r2SCAN predicts that pyrophanite (MnTiO3) (remark: the highest of several in any direction; with HSE06's ε∞) has a longitudinal-optical (LO) phonon frequency at the Brillouin zone center of 770 1/cm.
revPBE+D3 predicts that wolframite-type MgWO4 [P2/c] (remark: the highest of several in any direction) has a longitudinal-optical (LO) phonon frequency at the Brillouin zone center of 900 1/cm.
r2SCAN+rVV10 predicts that rock-salt TmTe [Fm-3m] (4f electrons in the valence) (remark: the same as its TO mode, since it is a metal in this method) has a longitudinal-optical (LO) phonon frequency at the Brillouin zone center of 134 1/cm. In experiments on TmTe (Fm-3m), the zone-centre LO phonon is 146 cm⁻¹ (IR reflectivity).
rVV10 predicts that rock-salt YbS [Fm-3m] (remark: the same as its TO mode, since it is a metal in this method) has a longitudinal-optical (LO) phonon frequency at the Brillouin zone center of 217 1/cm. Measurements on YbS (Fm-3m) find a zone-centre LO phonon of 272 cm⁻¹ (IR).
r2SCAN predicts that RbFeMo2O8 [P-3m1, no. 164] (remark: the highest of several in any direction; with HSE06's ε∞) has a longitudinal-optical (LO) phonon frequency at the Brillouin zone center of 970 1/cm.
r2SCAN+rVV10 predicts that Mg3Al2Si3O12 [Ia-3d, no. 230] (remark: the highest of several) has a longitudinal-optical (LO) phonon frequency at the Brillouin zone center of 1062 1/cm.
PBEsol gives zircon-type ScPO4 [I41/amd, no. 141] (remark: the highest of several in any direction) a longitudinal-optical (LO) phonon frequency at the Brillouin zone center of 1176 1/cm.
HSE06+D3 predicts that zircon-type YVO4 (remark: the highest of several in any direction) has a longitudinal-optical (LO) phonon frequency at the Brillouin zone center of 1007 1/cm.
HSE06 gives Li2GeO3 [Cmc21, no. 36] (remark: the highest of several in any direction) a longitudinal-optical (LO) phonon frequency at the Brillouin zone center of 912 1/cm.
PBEsol predicts that 1T-PtS2 (remark: the highest of several in any direction) has a longitudinal-optical (LO) phonon frequency at the Brillouin zone center of 323 1/cm.
r2SCAN+D4 gives HoPO4 [I41/amd, no. 141] (remark: the highest of several in any direction) a longitudinal-optical (LO) phonon frequency at the Brillouin zone center of 1194 1/cm.
HSEsol predicts that scheelite-type SrWO4 (remark: the highest of several in any direction) has a longitudinal-optical (LO) phonon frequency at the Brillouin zone center of 932 1/cm.
RPBE gives α-CuGaO2 (remark: the highest of several in any direction) a longitudinal-optical (LO) phonon frequency at the Brillouin zone center of 683 1/cm.
BLYP gives LiV3O8 [P21/m] (remark: the highest of several in any direction) a longitudinal-optical (LO) phonon frequency at the Brillouin zone center of 1010 1/cm.
HSE06 gives orthoferrite YFeO3 (remark: the highest of several in any direction) a longitudinal-optical (LO) phonon frequency at the Brillouin zone center of 668 1/cm.
r2SCAN+D3 gives 2H-WSe2 (remark: the highest of several in any direction) a longitudinal-optical (LO) phonon frequency at the Brillouin zone center of 310 1/cm.
r2SCAN predicts that tetragonal Na3SbS4 [P-421c, no. 114] (remark: the highest of several in any direction) has a longitudinal-optical (LO) phonon frequency at the Brillouin zone center of 402 1/cm.
B3LYP predicts that spinel ZnGa2O4 (remark: the highest of several) has a longitudinal-optical (LO) phonon frequency at the Brillouin zone center of 659 1/cm.
r2SCAN+D4 gives geikielite (MgTiO3) [R-3, no. 148] (remark: the highest of several in any direction) a longitudinal-optical (LO) phonon frequency at the Brillouin zone center of 820 1/cm.
r2SCAN0 gives pyrochlore La2Hf2O7 [Fd-3m] (remark: the highest of several) a longitudinal-optical (LO) phonon frequency at the Brillouin zone center of 669 1/cm.
revPBE predicts that Ta3N5 [Cmcm] (remark: the highest of several in any direction) has a longitudinal-optical (LO) phonon frequency at the Brillouin zone center of 907 1/cm.
revPBE predicts that chalcostibite CuSbS2 (remark: the highest of several in any direction) has a longitudinal-optical (LO) phonon frequency at the Brillouin zone center of 318 1/cm.
PBE predicts that wurtzite CdSe (remark: the highest of several in any direction) has a longitudinal-optical (LO) phonon frequency at the Brillouin zone center of 190 1/cm. In the lab, it shows a zone-centre LO phonon of 26.1 meV, or 211 cm⁻¹ (bulk).
PBE+D3 predicts that cubic KTaO3 (remark: the highest of several) has a longitudinal-optical (LO) phonon frequency at the Brillouin zone center of 782 1/cm.